Calculated properties

DFT-r2SCAN gives an O atom (bonded to 2 In and 1 Ga; 3.32 Å from the defect) at an O vacancy (charge 0; the missing O was bonded to 2 In and 2 Zn; nearest metals Zn at 1.6 Å, Zn at 1.9 Å, In at 2.1 Å, In at 2.5 Å and Ga at 3.4 Å) in amorphous multicomponent oxide with In, Ga and Zn cations in a mole ratio of 2:1:1 (remark: not checked against measurements; a learned potential made the glass; with the core hole its sign may differ) an initial-state contribution to the O 1s binding energy shift from the average over O atoms in the defect-free film of -0.23 eV and an initial-state O 1s core-level binding energy shift relative to the same atom in the defect-free structure of 0.03 eV.